Calculated properties

Formula	Symmetry	System	experimental value	Method	Remark	Result
orthorhombic WNbCsO6	Imma	+4.5% biaxial (100) strain at constant perpendicular cell length	-	r2SCAN	-	m_h* (harmonic average over directions) 1.780 m_e; energy difference ΔE with respect to the unstrained lattice 57.12 meV per atom; ⟨σ_∥⟩ (tension positive) 12.08 GPa
rhombohedral ordered Ba2PCl0.2Br0.8	R-3m	-	-	RPBE	-	m_h* (harmonic average over directions) 1.840 m_e
tetragonal SnTiS4	I-4	-	-	PBEsol	-	m_h* (harmonic average over directions) 0.767 m_e; isotropic shear modulus μ (Hill approximation) 11.05 GPa; Young's modulus (Voigt–Reuss–Hill average) 27.49 GPa; elastic tensor component C11 24.91 GPa; elastic tensor component C12 7.38 GPa
ScAl3N4	Pm	-	-	LDA	-	m_h* (harmonic average over directions) 2.961 m_e
tetragonal In3LiAs2Se2	P-4m2	-	-	r2SCAN	-	m_h* (harmonic average over directions) 0.211 m_e
orthorhombic Pb5CdS6	Cmm2	-	-	GLLB-SC	-	m_h* (harmonic average over directions) 0.316 m_e
orthorhombic ordered Ge0.5Sn0.5O	Cmc2_1	-	-	LDA	-	m_h* (harmonic average over directions) 1.113 m_e
TeMoO6	I4/m	-	-	TPSS	doubtful	m_h* (harmonic average over directions) 1.709 m_e
cubic TiO2 (titania)	Fm-3m	constrained to the ZrO2 lattice	unstrained TiO2 (anatase, I41/amd): hole mass 0.8 m_e	PBEsol	-	m_h* (harmonic average over directions) 0.574 m_e
tetragonal Y2O2Te (yttrium oxytelluride)	I4/mmm	biaxial ε_∥ = +1%, (001) plane	-	r2SCAN	-	m_h* (harmonic average over directions) 0.449 m_e; energy difference ΔE with respect to the unstrained lattice 2.488 meV per atom; ⟨σ_∥⟩ (tension positive) 2.091 GPa
rhombohedral Zr3Ge3N8	R3	biaxial ε_∥ = +1%, (0001) plane	-	PBEsol	doubtful	m_h* (harmonic average over directions) 2.182 m_e
monoclinic Sn3MgO4	Pm	-	-	revTPSS	-	m_h* (harmonic average over directions) 0.902 m_e
trigonal Al4Ga2NP5	P3m1	-	-	LAK	-	m_h* (harmonic average over directions) 0.405 m_e
PbAl2ZrO6	P4/mmm	-	-	PBEsol	doubtful	m_h* (harmonic average over directions) 0.456 m_e
ordered Zn0.5Cd0.5PS3	-	free-standing 2D crystal	-	PBE	-	m_h* (harmonic average over directions) 0.703 m_e
monoclinic ordered Mg0.5Zn0.5Cl2	C2/m	-	-	PBE+D3(BJ)	doubtful	m_h* (harmonic average over directions) 1.341 m_e